First-principles data

* interstitial hydrogen near the interface between Si4O5N2 and Si(001), amorphous Si4O5N2 layer, 4.3 Å away from interface 1, bonded to 1 nitrogen when the charge is +1 and to 1 silicon when it is -1: HISS (remark: one site in one model; one charge is only metastable; its depth differs with its charge; the same calculation in HSE06 missed its lab check) E(+1/0) − E_V, with E_V of Si 1.87 eV
* A-lanthana, Zr-N pair (Zr_{La}–N_{O}), charge +3, spin 1/2, on the O site with 4 La at a mean 2.39 Å, about C1 symmetry, nucleus: La with 7 O at 2.32 to 2.75 Å and 1 N at 3.26 Å, 3.26 Å from the atom with the most spin: r²SCAN on HSE06 geometries (remark: the isotropic part lacks core polarization) isotropic hyperfine constant a_iso of ¹³⁹La 17.4 MHz, axial component T of the ¹³⁹La A-tensor (A∥ = a_iso + 2T) 6.03 MHz
* H loss from SiH3CH3* to give SiH2CH3* and H* on the Si-terminated (10-12) facet of TaSi2 already carrying 15.7 F adatoms per nm², surface cell area 1.53 nm²: RPBE//rev-vdW-DF2 (remark: the layer has a lower arrangement that the search missed; the surface itself rearranges; counts from the reactant's rearranged layer; the search may have missed a lower arrangement of the layer; may include a further rebuilding of the surface; it binds differently on the clean surface) change in apparent activation energy relative to the clean surface, both measured from the gas phase 1.32 eV
* the gas-phase silylation MoO2I2 + SiHCl3 → MoO2(SiCl3)I + HI: transition-state theory with Eckart tunneling on ωB97M-V//ωB97X-D3(BJ) (remark: not checked against measurements) log10(k_∞/k_coll) at 100 °C -28.5, log10(k_∞/k_coll) at 200 °C -23.6, log10(k_∞/k_coll) at 300 °C -20.4, log10(k_∞/k_coll) at 400 °C -18.1
* the reaction IrF6* → IrF5* + F* on Si-terminated IrSi(011) (axes b < a < c) precovered with 7.6 Cl per nm², 1.57 nm² cell: harmonic transition-state theory on optB88-vdW//rev-vdW-DF2 (remark: the same calculation in rev-vdW-DF2 missed its lab check on clean surfaces' barriers; the barrier may be too high, as the path starts above the reactants' lowest state; the layer rearranges into a higher form than its reference, and a lower one may exist; any barrier to entering the layer is left out; the saddle is mainly another motion than the bond's breaking; may be too fast, as any rise to the separated fragments isn't counted) log₁₀ of the reaction probability per gas-surface collision at 300 °C, without blocking by the layer 0.0
* Aurivillius-phase SBT (space group Cmc21), C-on-Bi substitution: HSE06 + a hydrogenic model with r²SCAN's band mass (remark: the host's gap is unsure; not checked against measurements) transition level ε(0/1+) measured from the VBM 3.76 eV, transition level ε(0/1+) measured down from the CBM 0.00 eV
* bulk solid Ga2O3 (space group C2/m), etch reaction 1/2 Ga2O3(s) + 3 HCl(g) + 2 CH3CN(g) → GaCl3(CH3CN)2(g) + 1.5 H2O(g): ωB97M-V//r²SCAN+rVV10 (remark: only r2SCAN+rVV10 has a lab check's verdict) overall reaction energy per atom removed -1.10 eV
* hexafluorobutadiene adsorbed on hydroxylated monoclinic HfO2(001), with 7.6 bridging OH per nm², coverage 0.95 per nm², reacted: C4HF6 (with H from the surface, on Hf and O): ωB97M-V//r²SCAN+rVV10 (remark: not checked against measurements; other products may be lower) E_ads for reactive adsorption from the gas phase (negative if exothermic) -1.69 eV
* Si2N2O (space group Cmc21), Cu on Si's site, net spin 2 μB at charge -1 and 1 μB at charge -2: HISS (remark: such barriers missed their lab check, and real ones can be far lower) classical hole trapping barrier from configuration-coordinate potential energy curves, defect charge -2 before capture 1.66 eV, hole capture barrier from Marcus theory (initial charge state -2) 1.42 eV
* gallium antimonide (space group F-43m), [111] tensile test at a constant confining pressure of 4 GPa, other stresses relaxed, stress and strain measured from the hydrostatically compressed state: r2SCAN meta-GGA true stress at 1% tensile strain 1.19 GPa, true stress at 2.5% tensile strain 2.84 GPa, true stress at 5% tensile strain 5.60 GPa, true stress at 7.5% tensile strain 8.12 GPa, true stress at 10% tensile strain 10.3 GPa, true stress at 12.5% tensile strain 12.1 GPa
* Si3H8(ads) → SiH3SiH2(ads) + SiH3(ads) on Si-terminated MoSi2(112) (tetragonal phase) precovered with 6.5×10¹⁴ Br atoms/cm², surface cell area 1.24 nm²: optB88-vdW//rev-vdW-DF2 (remark: the same calculation in rev-vdW-DF2 missed its lab check on clean surfaces' barriers; the surface itself rearranges; the layer rearranges into a higher form than its reference, and a lower one may exist; the layer has a lower arrangement that the search missed; the barrier may be too high, as the path starts above the reactants' lowest state) reverse activation barrier from the separately adsorbed products 1.80 eV
* gaseous ZrH3Cl, name: chlorotrihydridozirconium: binary-encounter-Bethe (BEB) theory on G0W0 levels//ωB97X-D3(BJ) (remark: not checked against measurements) total electron-impact ionization cross section Q_ion(100 eV) 9.12 Å², total electron-impact ionization cross section Q_ion(200 eV) 6.97 Å², total electron-impact ionization cross section Q_ion(500 eV) 3.98 Å², total electron-impact ionization cross section Q_ion(1000 eV) 2.38 Å²
* SiMe3(NMe2) adsorbed on bare β-Si3N4(10-10), molecular adsorption, coverage 0.76 nm⁻²: rev-vdW-DF2//r²SCAN+rVV10 (remark: not checked against measurements; a bond of the surface opens) E_ad (negative values indicate attraction to the surface) -2.92 eV
* As substituting for Ga near the pseudomorphic In0.5Ga0.5As/InP(001) interface, 2.3 Å into the In0.5Ga0.5As from interface 1, site bonded to 4 As: r2SCAN meta-GGA (remark: one site in one model; one charge is only metastable; the same calculation in HSE06 missed its lab check) E(+2/+1) − E_V, with E_V of In0.5Ga0.5As -0.07 eV, E(+1/0) − E_V, with E_V of In0.5Ga0.5As 0.24 eV
* α-quartz germania, Hf-on-Ge substitution, charge +1, spin 1/2, about C1 symmetry, nucleus: O with 1 Ge at 1.85 Å and 1 Hf at 2.11 Å, with the most spin: HSE06 hybrid DFT smallest-magnitude principal value of the ¹⁷O hyperfine tensor 79.1 MHz, oxygen-17 hyperfine interaction tensor eigenvalue with the middle absolute value 80.6 MHz, ¹⁷O A-tensor eigenvalue of largest magnitude -303 MHz, core-polarization contribution to the ¹⁷O isotropic hyperfine coupling constant 108 MHz
* cubic In2O3 (space group Ia-3) in which Br replaces 2.08% of the O atoms (9.5×10²⁰ cm⁻³), periodic dopants in charge state q = 0, undoped lattice parameters from r2SCAN, w/o SOC: TASK on r²SCAN geometries (remark: not checked against measurements) ε_F − ε_c for rigid undoped-host bands at matched electron concentration 1.110 eV, DOS at the Fermi level in the rigid-band approximation (undoped host, same electron density) 1.6e+21 per eV per cm³
* TiN (space group Fm-3m), ordered alloy with Hf on 1 of 8 Ti sites, neutral Ti7HfN8 cell of symmetry Fm-3m, in tension along [100], other stresses relaxed: r2SCAN meta-GGA volume change at 1% tensile strain 0.6 %, volume change at 2.5% tensile strain 1.6 %, volume change at 5% tensile strain 3.3 %, volume change at 7.5% tensile strain 5.1 %, volume change at 10% tensile strain 6.8 %, volume change at 12.5% tensile strain 8.5 %
* 4H-SiC(11-20) slab with the remaining surface sites capped by H atoms, reaction F* + H* → HF(g) (recombinative desorption) at two bonded surface atoms (Si-F and C-H), 1.07 nm² supercell: rev-vdW-DF2//r²SCAN+rVV10 (remark: r2SCAN+rVV10 missed its lab check on barriers) activation energy E_a 3.70 eV, reverse activation energy relative to the adsorbed products 0.06 eV, overall ΔE‡ including the desorption step (greatest rise from any state to any that follows it) 4.25 eV
* ordered Hf0.5Zr0.5O2 (space group Pc), Si-Ga pair (Si_{Hf}–Ga_{Hf}), polar orthorhombic phase, Hf and Zr in alternate (001) planes, charge -1, C1 symmetry, local vibrational mode: the 2nd highest of 3, mainly a stretch of O-Si: HSE06 at r²SCAN's lattice (remark: its lab check passed, but had no case like this) harmonic frequency ω 890 1/cm
* gaseous GaMe2(NH2), name: amidodimethylgallium: G0W0@ωB97X-D3(BJ)//ωB97X-D3(BJ) (remark: not checked against measurements) negative of the energy of occupied level 2 relative to vacuum, counted from the highest, degenerate levels grouped 10.0 eV, negative of the energy of occupied level 3 relative to vacuum, counted from the highest, degenerate levels grouped 11.3 eV, negative of the energy of occupied level 4 relative to vacuum, counted from the highest, degenerate levels grouped 13.8 eV, negative of the energy of occupied level 5 relative to vacuum, counted from the highest, degenerate levels grouped 14.0 eV, negative of the energy of occupied level 6 relative to vacuum, counted from the highest, degenerate levels grouped 14.9 eV, negative of the energy of occupied level 7 relative to vacuum, counted from the highest, degenerate levels grouped 16.0 eV
* gaseous TiCl3(hfac), name: trichloro(hexafluoroacetylacetonato)titanium: ωB97M-V//ωB97X-D3(BJ) weight of Ti-centered 3d orbitals in the relaxed anion's excess-electron orbital 77 %, weight of Cl-centered 3p orbitals in the relaxed anion's excess-electron orbital 12 %, proportion of the added electron's orbital lying outside the occupied shells of the free atoms at the optimized anion geometry 8 %, RMS radius of the excess-electron orbital in the relaxed anion 1.2 angstrom
* gallium(III) arsenide, Li-Ga pair (Li_{i}–Ga_{As}), charge -1, C3v symmetry, local vibrational mode: the highest of 3, mainly a stretch of Ga-Li: RPBE at r²SCAN's lattice harmonic vibrational frequency (64-site supercell, single k-point) 416 1/cm
* amorphous oxide with a metal composition of In:Ga:Zn = 1:1:4, Zn atom (bonded to 4 O; 3.61 Å from the defect) at an O vacancy holding one H (charge -1; as H on metal; the missing O was bonded to 2 Ga and 2 Zn; nearest metals Zn at 1.3 Å, Ga at 1.9 Å, Ga at 2.4 Å, Zn at 2.5 Å and Zn at 2.9 Å): r2SCAN meta-GGA (remark: not checked against measurements; a learned potential made the glass; metals trap two of the electrons, and in HSE06 such forms are almost never as stable as charge +1; without the cell's charged background, about 0.2 eV higher per unit of positive charge; with the core hole its sign may differ) Zn 1s binding energy shift in the initial-state approximation, relative to the Zn mean in the pristine film 0.11 eV, initial-state contribution to the Zn 1s binding energy shift, referenced to the same atom with no defect present -0.08 eV
* reaction Pt(PF3)2* → Pt(PF3)* + PF3* on Si-terminated PtSi(011) (axes b < a < c) precovered with 10.1 Si per nm², surface cell area 1.58 nm²: RPBE//rev-vdW-DF2 (remark: it binds differently on the clean surface) change in apparent activation energy relative to the clean surface, both measured from the gas phase -0.72 eV